Crystal  Space group  Method  Remark  ⟨ε_∞⟩  Direction-averaged lattice contribution to the thermal conductivity at 300 K [W/m·K]  Orientation-averaged phonon thermal conductivity at 300 K for isotopically pure material [W/m·K]  Static refractive index n(0) averaged over directions
Cd₄MgTe₅  #44  DFT (PBEsol)  doubtful  8.050  4.096  4.148  2.837